At the PET-OMAD-S (machine-learned potential) level, cubic MgAuSb (space group F-43m) (+2% biaxial strain in the (001) plane, other dimensions held) shows an E_strained − E_unstrained of 7.705 meV per atom and a ⟨σ_∥⟩ (tension positive) of 2.653 GPa. According to DFT-PBEsol, monoclinic ZnAl2SnN4 (space group Pm) (-1% biaxial strain in the (001) plane) has an E_strained − E_unstrained of 2.826 meV per atom and a ⟨σ_∥⟩ (tension positive) of -3.443 GPa. At the PET-OMAD-S (machine-learned potential) level, tetragonal Pd8TeS (space group P-4) (+3% shear strain between [110] and [001]) shows an E_strained − E_unstrained of 1.553 meV per atom and a shear stress of 1.025 GPa. According to PET-OMat-S (machine-learned potential), orthorhombic Co3Ni3GeSi5 (space group Pmm2) (-1% biaxial strain in the (001) plane) has an E_strained − E_unstrained of 2.223 meV per atom and a ⟨σ_∥⟩ (tension positive) of -3.079 GPa. At the PET-OMat-S (machine-learned potential) level, hexagonal Hf5Ge3 (space group P63/mcm) (-1% biaxial strain in the (0001) plane) shows an E_strained − E_unstrained of 3.886 meV per atom and a ⟨σ_∥⟩ (tension positive) of -3.329 GPa. At the DFT-r2SCAN level, Ge5Se7 (space group C2/m) (+1% uniaxial strain along [100]) shows an E_strained − E_unstrained of 0.272 meV per atom and a uniaxial stress σ (positive in tension) of 0.389 GPa. According to DFT-PBEsol, orthorhombic PbSnTeSe (space group Pmm2) (-1.5% uniaxial strain along [100]) has an E_strained − E_unstrained of 0.937 meV per atom and a uniaxial stress σ (positive in tension) of -0.597 GPa. At the rVV10 level, monoclinic C6Cl2N2S4 (space group P21/c) (+2.4% biaxial strain in the (001) plane, other dimensions held) shows an E_strained − E_unstrained of 1.647 meV per atom and a ⟨σ_∥⟩ (tension positive) of 0.617 GPa. According to PET-OMat-S (machine-learned potential), orthorhombic Fe13Ni (space group Amm2) (+1.5% biaxial strain in the (100) plane) has an E_strained − E_unstrained of 5.735 meV per atom and a ⟨σ_∥⟩ (tension positive) of 5.535 GPa. At the MACE-MPA-0 (machine-learned potential) level, anatase titania (space group I41/amd) (-1.5% uniaxial strain along [100]) shows an E_strained − E_unstrained of 1.373 meV per atom and a uniaxial stress σ (positive in tension) of -2.438 GPa. According to MACE-MPA-0 (machine-learned potential), rhombohedral silver(I) arsenate (space group R3c) (+1% uniaxial strain along [11-20], other dimensions held) has an E_strained − E_unstrained of 0.313 meV per atom and a uniaxial stress σ (positive in tension) of 0.639 GPa. According to DFT-PBEsol, triclinic Ag4In4Se5S3 (space group P1) (-1% biaxial strain in the (001) plane) has an E_strained − E_unstrained of 1.155 meV per atom and a ⟨σ_∥⟩ (tension positive) of -0.683 GPa.